First-principles data

H-Si(100) surface (2×1, 1 H on each dimer atom), etch step (*Si)2(*SiH)Si(NH2) + HF(g) → (*Si)2SiF(NH2) + *SiH2 (HF breaking the Si-Si dimer bond), supercell cross-section 1.18 nm²; transition-state theory on RPBE//r2SCAN+rVV10 (remark: r2SCAN+rVV10 missed its lab check on barriers); log10 of the forward rate per vacant site (s⁻¹) from the gas at a reactant partial pressure of 1 Torr and 25 °C -19.4; log10 of the forward rate per vacant site (s⁻¹) from the gas at a reactant partial pressure of 1 Torr and 250 °C -9.8; log10 of the forward rate per vacant site (s⁻¹) from the gas at a reactant partial pressure of 1 Torr and 600 °C -4.6; log₁₀ of the surface reaction rate constant k (s⁻¹) from the adsorbed state at 25 °C -12.6; log₁₀ of the surface reaction rate constant k (s⁻¹) from the adsorbed state at 250 °C -1.5
α-quartz SiO2(0001) surface with 9.7 geminal OH groups per nm², etch step (*O)SiCl3 + HF(g) → *OH + SiCl3F(g) (HF breaking the last Si-O back bond; once the site has reacted with 1 HCl), supercell cross-section 1.44 nm²; transition-state theory on HSE06-D3(BJ)//r2SCAN+rVV10 with a CCSD(T) cluster correction (remark: r2SCAN+rVV10 missed its lab check on barriers; a higher saddle may lie on the way); log10 of the forward rate per vacant site (s⁻¹) from the gas at a reactant partial pressure of 1 Torr and 25 °C -17.0; log10 of the forward rate per vacant site (s⁻¹) from the gas at a reactant partial pressure of 1 Torr and 250 °C -8.8; log10 of the forward rate per vacant site (s⁻¹) from the gas at a reactant partial pressure of 1 Torr and 600 °C -4.3; log₁₀ of the surface reaction rate constant k (s⁻¹) from the adsorbed state at 25 °C -13.5; log₁₀ of the surface reaction rate constant k (s⁻¹) from the adsorbed state at 250 °C -2.8; log₁₀ of the surface reaction rate constant k (s⁻¹) from the adsorbed state at 600 °C 2.9